Calculations on the MnRhNiAl(110) surface (#216) (6.2 Å thick film) with r2SCAN yield a work function of 4.61 eV.
With r2SCAN+D3(BJ)+SOC, we obtain for the Y4Ga2N(001) surface (#139) (14.8 Å thick film) a work function of 2.87 eV.
Calculations on the Pt2CuIn4(11-20) surface (#166) (8.6 Å thick film) with r2SCAN+SOC yield a work function of 4.38 eV.
With r2SCAN+SOC, we obtain for the Ti5Ru3(110) surface (#123) (10.8 Å thick film) a work function of 4.38 eV.
Calculations on the (001) surface of Ca2AgN (Cmcm) (7.3 Å film) with vdW-DF-C09 (remark: doubtful) yield a work function of 2.18 eV.
Calculations on a (100) film of SrAg2GaS4 (about 10 Å thick (on the ordered crystal's own axes)) with r2SCAN yield a work function of 6.26 eV.
Calculations on the SrNbIr(100) surface (#129) (4.5 Å thick film) with r2SCAN yield a work function of 2.37 eV.
With r2SCAN, we obtain for the (010) surface of MoCS (Cmc21) (15.1 Å film) a work function of 4.85 eV.